{"compound": "monoclinic Sr4Cu4Si7Ge", "space_group": "No. 8", "method": "HSE12s", "remark": "doubtful: it includes the strain energy of another functional's geometry", "excess enthalpy over a mechanical mixture of Cmcm SrCuSi2 and Cmcm SrCuGe2 [meV atom⁻¹]": 2.596}